DFT results

[r²SCAN+rVV10] tetragonal Ca2SnS4 (I-4): calculated band gap = 2.7 eV; vs experimental value: Ca2SnS4 (orthorhombic): band gap 2.32 eV
[r²SCAN+DMFT at 600 K with a fixed double counting] AcThFe4Ge4 (C2/m), double counting: fixed, bands: r2scan, kelvin: 600: magnetic ions' share of the states at the poorer edge of the gap by DMFT, taken as 0 if there is no gap or a wide band sets it = 0.00 %
[DFT (PBEsol)] hexagonal Nb3Mn3GeSiB (P-6): shear modulus = 134 GPa, Young's modulus = 336 GPa
[r2SCAN meta-GGA] Zn3InGaN4 (P1): density = 6.08 g/cm³, energy above competing phases = 46 meV/atom, cohesive energy = 3.34 eV/atom